Computed values

interstitial C near the interface of amorphous Al2O3 on amorphous InGaZn4O7, 1.8 Å into the amorphous InGaZn4O7 from interface 1, bonded to 3 O at charge +4, bonded to 1 O + 2 Zn at charge 0; HSE06 (remark: one site in one model; one charge is only metastable; the glass itself may hold the carrier; not converged with the cell's size; its depth differs with its charge; this method missed its lab check); thermodynamic charge-state transition energy (+4/+3) measured from the valence band top of amorphous InGaZn4O7 3.23 eV; thermodynamic transition level (+4/+3), energy below the conduction band minimum of amorphous InGaZn4O7 -0.76 eV; thermodynamic charge-state transition energy (+4/+3) measured from the valence band top of amorphous Al2O3 3.04 eV; thermodynamic transition level (+4/+3), energy below the conduction band minimum of amorphous Al2O3 2.40 eV
GaP (space group F-43m), In on Ga's site at the P core of the 90° Shockley partial, Burgers vector 1/6⟨112⟩, line along ⟨110⟩, glide plane (111), core structure: glide set, with the double-period reconstruction, one defect per 15.4 Å of line; HSE06 on r2SCAN geometries (remark: the same calculation in r2SCAN missed its lab check in Si; the core shifts or is rebuilt, so it depends on the defects' spacing); dislocation binding energy of the defect with charge 0, positive if attractive 0.33 eV
short-circuited TiN(111)/wz-Al0.67Sc0.33N(0001)/TiN(111) heterostructure with each electrode terminated by its Ti plane, 8 cation planes thick, ordered alloy with zigzag chains of the rarer cation, rock-salt TiN strained to fit the film, single domain, with 1/3 F added for each outermost cation at its top interface, polarized toward the top interface; PBEsol with a finer k-mesh on r2SCAN+rVV10 geometries (remark: not checked against measurements; the electrode is strained by up to 5.6%; includes any change in the interface's reconstruction); energy change from the stoichiometric interface (relative to F2 at 0 K, uncorrected) -4.11 eV per F added
β-Si3N4(0001) with 6.0 OH and 6.0 NH per nm², etch step (*N)2Si(OH)2 + H2O(g) → (*N)Si(OH)3 + *NH (H2O breaking the Si-N back bond; once the site has reacted with 1 H2O; the site also has a dative bond to *NH2), 1.50 nm² cell; HSE06-D3(BJ)//r2SCAN+rVV10 with a ωB97M-V cluster correction (remark: not checked against measurements; the surface is metastable, as it has a lower form); energy change on adsorption of the intact reactant (negative if bound) -0.71 eV
w-indium mononitride, substitutional tantalum on the indium site (Ta_In), charge +2, defect conc. 1E20 cm-3, w/o free-carrier scattering; PBEsol (partly with r2SCAN force constants) + T-matrix and Boltzmann transport (remark: the same calculation in r2SCAN missed its lab check on dopants that give free carriers; from a small supercell, whose images affect the defect strongly; the host's gap nearly or wholly closes in this functional); average phonon-defect scattering rate at 0.5 THz due to the mass difference only 0.0074 ns⁻¹; average phonon-defect scattering rate at 1 THz due to the mass difference only 0.14 ns⁻¹; average phonon-defect scattering rate at 1.5 THz due to the mass difference only 0.96 ns⁻¹; average phonon-defect scattering rate at 2 THz due to the mass difference only 5.7 ns⁻¹; average phonon-defect scattering rate at 3 THz due to the mass difference only 17 ns⁻¹; average phonon-defect scattering rate at 4 THz due to the mass difference only 12 ns⁻¹
Ni2Si (space group Pnma), In on Si's site; optB86b-vdW on r2SCAN geometries (remark: not checked against measurements); solution energy of In relative to bulk In and bulk Si 1.78 eV
cubic BAs (space group F-43m), vacancy of As, net spin 1 μB at charge 0 and 0 μB at charge -1; HSE06 (remark: the same atoms are lower as another defect; the spin is unsure; may be a broken-symmetry spin state; such values missed their lab check); 0 K emission peak width (FWHM) for capture of a CBM electron by the 0 charge state 0.10 eV; emission FWHM at 0 K for hole capture in charge state -1 0.10 eV
InAlP2 (P-4m2) with Cd on 12.5% of the Al sites (1.4×10²¹ cm⁻³), ordered alloy, periodic array of neutral dopants, at the undoped r2SCAN lattice, no spin-orbit coupling; TASK on r2SCAN geometries (remark: the same calculation in HSE06 missed its lab check); optical effective mass for the same hole doping modelled by a uniform neutralising background instead of dopants 0.684 m₀; bare plasma energy of the undoped host with the same number of holes in jellium 1.66 eV
anatase TiO2(001), initially without adsorbates, modified by swapping 7.0 O per square nanometre for 2 F apiece, removal of one surface atom as TiF4(g), A = 1.28 nm² per surface cell; r2SCAN+rVV10 (remark: not checked against measurements; an upper bound; the starting surface has a lower form); E_removal (easiest site found, any ligands from the surface) 4.03 eV
product complex (PC) for the ligand exchange RuCl4(g) + AlI3(g) → RuCl3I(g) + AlClI2(g), spin multiplicity 1; ωB97X-D3(BJ) (remark: spin-contaminated); Al-Cl bond distance (bond that forms during the reaction) 2.20 angstrom; Al-Cl Mayer bond order (bond formed by the reaction) 0.78
Ge(111), with one H on each top Ge atom, after adsorbing 1.6 O per nm², removal of one surface atom as GeO(g), 1.25 nm² cell; rev-vdW-DF2//r2SCAN+rVV10 (remark: not checked against measurements; an upper bound); E_removal (easiest site found, any ligands from the surface) 3.33 eV
amorphous Ga-Zn-O with Ga:Zn = 1:5, O atom (bonded to 4 Zn; 3.25 Å from the defect) at an O vacancy holding one H (charge -1; as H on metal; the missing O was bonded to 4 Zn; nearest metals Zn at 1.6 Å, Zn at 1.8 Å, Zn at 2.1 Å, Zn at 2.3 Å and Zn at 3.1 Å); HSE06 on r2SCAN geometries (remark: such values missed their lab check; a learned potential made the glass; it may ionize in a larger cell; metals trap two of the electrons, and in HSE06 such forms are almost never as stable as charge +1); C_Q (e²qQ/h) of ¹⁷O 2.36 MHz
Ni(111) (clean surface), ordered monolayer of the amine C10H6F17N (R-NH2 → RNH2*, R = 1H,1H,2H,2H-perfluorodecyl); optB88-vdW on rev-vdW-DF2 geometries (remark: not checked against measurements; a small difference, which magnifies errors); reaction energy per additional molecule as coverage goes from 2.40 to 2.75 nm⁻² (negative if favourable) -1.5 eV; reaction energy per additional molecule as coverage goes from 2.75 to 3.21 nm⁻² (negative if favourable) -2.4 eV
gaseous SeHEt, name: ethylhydridoselenium; G0W0@ωB97X-D3(BJ)//ωB97X-D3(BJ); binding energy of occupied level 1 counted down from the HOMO, degenerate levels counted once 8.8 eV; binding energy of occupied level 2 counted down from the HOMO, degenerate levels counted once 11.3 eV; binding energy of occupied level 3 counted down from the HOMO, degenerate levels counted once 12.7 eV; binding energy of occupied level 4 counted down from the HOMO, degenerate levels counted once 13.4 eV; binding energy of occupied level 5 counted down from the HOMO, degenerate levels counted once 13.9 eV; binding energy of occupied level 6 counted down from the HOMO, degenerate levels counted once 15.1 eV
monoclinic hafnium(IV) oxide (space group P2_1/c), vacancy-barium pair (V_O–Ba_Hf), charge +1, spin 1/2, on the O site with 3 Hf at a mean 2.08 Å, about C1 symmetry, nucleus: Hf with 7 O at 2.05 to 2.26 Å, 2.25 Å from the atom with the most spin; PBEsol on HSE06 geometries (remark: this charge is never the stable one); site spin magnetisation (Voronoi-cell integration) -0.006 electrons
the sublimation 1/2 Ti2(C7H17N2O)2(OiPr)6(s) → TiC16H38N2O4(g) (C7H17N2O has SMILES CN(C)CC([O-])CN(C)C), molecular crystal, space group C2/c, 4 formula units per primitive cell, hypothetical packing copied from the Zr analogue, an ordered model of a disordered crystal; rev-vdW-DF2 (remark: this method missed its lab check on differences between like compounds; the molecule's bonding changes as it leaves the crystal; this functional's sublimation energies depend on the pseudopotentials); electronic sublimation energy (no vibrational corrections) 106.4 kJ/mol; approximate solid-to-gas enthalpy change at 298 K (static energy change − 2RT) 101.4 kJ/mol
OH/H-terminated GaN(10-10) surface, with one OH atop every topmost Ga and one H atop every topmost N, recoil ejection of Ga(OH) from the surface, outward momentum normal to the surface imparted to the entire Ga(OH) moiety, attached via 3 Ga–N bonds with its Ga lying 2.15 Å beneath the topmost atom, 0.99 nm² simulation cell, 0 K; r²SCAN (remark: on a coarse k-mesh that may miss the band edges); computed energy gap of the slab prior to the recoil event 2.89 eV
a 4-atom Zn cluster on bare Si(100), with buckled dimers (p(2×2)), unreacted with the surface; GGA-PBEsol (remark: the same calculation in r2SCAN+rVV10 missed its lab check); flat-lying to heaped or upright conversion energy 0.47 eV
a shorted capacitor of wurtzite Al0.75Y0.25N (0001) between Hf-ended HfN(111) electrodes, 8 cation planes thick, ordered alloy with zigzag chains of the rarer cation, rock-salt HfN strained to fit the film, abrupt single-domain model; r2SCAN+rVV10 (remark: not checked against measurements); Pz(film center)/Pz(bulk) 101 %
hafnium(III) nitride (space group Fm-3m), under (111)[11-2] shear, all other stress components relaxed; r²SCAN; strain energy at 1.4% shear strain 1.4 meV/atom; strain energy at 3.5% shear strain 8.8 meV/atom; strain energy at 7% shear strain 34.2 meV/atom; strain energy at 10.5% shear strain 75.0 meV/atom; strain energy at 14% shear strain 130.6 meV/atom; strain energy at 17.5% shear strain 199.0 meV/atom
water attack that cleaves the Ge–N bond of the oxidized germanium nitride surface model GeF3-NH2 in an aqueous medium, neat H₂O, associative path, 3 added explicit H₂O; DLPNO-CCSD(T)/CBS//B3LYP-D4 plus ωB97M-V/SMD solvation (remark: this method missed its lab check); TS4 Gibbs free energy w.r.t. reactants at infinite separation (Ge–O bond making, 25 °C) -30.1 kJ/mol; ΔG(INT4) vs. separated reactants (adduct, 25 °C) -55.1 kJ/mol; fifth transition-state Gibbs energy relative to separated reactants, Ge–N bond breaking and H transfer at 25 °C 24.1 kJ/mol; ΔG of the product complex vs. separated reactants (25 °C) -72.9 kJ/mol
ordered GeSe0.25S0.75 (space group P-1), substitutional bromine on the sulfur site (Br_S), ordered alloy, Wyckoff position 2i, coordinated by 3 Ge at an average distance of 2.44 Å; DD-RSH-CAM (remark: this method missed its lab check); (1-/1+) charge transition level above the VBM 1.42 eV; (1-/1+) charge transition level below the CBM 0.15 eV
the gas-phase reaction Ga(C5Me5) → Ga + C5Me5; a collision-limit estimate on PBE0-D3(BJ) (remark: not checked against measurements); common logarithm of an upper bound on the high-pressure-limit rate constant in s⁻¹ at 200 °C -17.9; common logarithm of an upper bound on the high-pressure-limit rate constant in s⁻¹ at 300 °C -11.8; common logarithm of an upper bound on the high-pressure-limit rate constant in s⁻¹ at 400 °C -7.5
tetragonal strontium titanium trioxide (space group I4/mcm), substitutional osmium on the titanium site (Os_Ti), charge +3, spin 1/2, about C1 symmetry, nucleus: Sr with 12 O at 2.67 to 2.89 Å, 3.45 Å from the atom with the most spin, mean of 2 alike; HSE06 (remark: some of the distortion may be the host's own; the isotropic part lacks core polarization); a_iso(⁸⁷Sr) -0.92 MHz; ⁸⁷Sr anisotropic hyperfine coupling b (A∥ = a + 2b) -0.23 MHz
P-4m2 InAlP2 doped with 1.4×10²¹ cm⁻³ C (12.5% of the In sites), ordered alloy host, neutral dopants in a periodic supercell, lattice fixed at undoped r2SCAN values, Cs site, without spin-orbit coupling; HSE06 on r2SCAN geometries (remark: not checked against measurements); computed intrinsic band gap of the host material 2.265 eV
the reaction CCHCHCHC* → CHCHCHC* + C* on Pt(111); harmonic transition-state theory on optB88-vdW//rev-vdW-DF2 (remark: the same calculation in rev-vdW-DF2 missed its lab check on barriers; the barrier may be too low, as DFT didn't follow the whole path); decadic logarithm of the forward rate coefficient in s⁻¹ at 200 °C -5.9; decadic logarithm of the forward rate coefficient in s⁻¹ at 300 °C -2.7; decadic logarithm of the forward rate coefficient in s⁻¹ at 400 °C -0.4; log10(k_rev/s⁻¹) at 300 °C, per site at unit coverages 3.6
non-crystalline In–Ga–Zn oxide with [In]:[Ga]:[Zn] = 2:3:1, O atom (bonded to 4 In; 3.49 Å from the defect) at interstitial H (charge -1; as H on metal; nearest metals In at 1.8 Å, In at 2.1 Å, Ga at 2.7 Å, Ga at 2.8 Å and In at 3.2 Å); LAK on r2SCAN geometries (remark: such values missed their lab check; a learned potential made the glass; the structure isn't a minimum in HSE06; usually not the lowest form at this charge; includes a lasting rearrangement of the glass; the sign means little, as η is near 1); C_Q (e²qQ/h) of ¹⁷O 1.68 MHz
bixbyite In2O3 (space group Ia-3), C on O's site next to interstitial H, charge 0, spin 1/2, about C1 symmetry, nucleus: In with 5 O at 2.12 to 2.22 Å, 1 H at 2.21 Å and 1 C at 2.48 Å, 2.48 Å from the atom with the most spin; HSE06 (remark: this charge is never the stable one; the isotropic part lacks core polarization); indium-115 isotropic HFC constant 34.1 MHz; anisotropic ¹¹⁵In hyperfine interaction constant b (A∥ = a + 2b) 23.4 MHz
Ru(CH2CHCHCH2)(CO)3(ads) → Ru(CH2CHCHCH)(CO)3(ads) + H(ads) on Ru(0001) at an O precoverage of 10.1 nm⁻², lateral cell area: 1.59 nm²; RPBE//rev-vdW-DF2 (remark: a ligand is bound by another atom than usual; the reactant is unbound in this method, so this means little); activation energy from the adsorbed reactant 1.21 eV
amorphous In-Zn-O with In:Zn = 1:5, O atom (bonded to 4 Zn; 3.04 Å from the defect) at interstitial H (charge -1; as a hydroxyl; nearest metals Zn at 2.2 Å, Zn at 2.3 Å, Zn at 2.4 Å, Zn at 2.4 Å and Zn at 2.5 Å); HSE06 on r2SCAN geometries (remark: such values missed their lab check; a learned potential made the glass; metals trap two of the electrons, and in HSE06 such forms are almost never as stable as charge +1; includes a lasting rearrangement of the glass); C_Q (e²qQ/h) of ¹⁷O 1.94 MHz
sphalerite-type cadmium(II) telluride, substitutional rhenium on the cadmium site (Re_Cd), total magnetic moment 0 μB for q = +1 and 1 μB for q = 0, metastable configuration at q = 0; r²SCAN (remark: a lower electronic state was found; such energies were too low in their lab check); E_opt (vertical), electron photoionization to the conduction band from charge 0 0.28 eV; Eem for hole capture at q = 0 (vertical, if radiative) 0.89 eV
reaction MoO2(acac)2* → MoO2(acac)* + acac* on Mo(110) precovered with 14.3 Zn per nm², 1.75 nm² cell, acac: acetylacetonate; r2SCAN+rVV10//rev-vdW-DF2 (remark: the same calculation in rev-vdW-DF2 missed its lab check on clean surfaces' barriers; DFT didn't follow the whole path); activation energy from the adsorbed reactant 1.05 eV; TS energy vs. gas-phase reactant -1.33 eV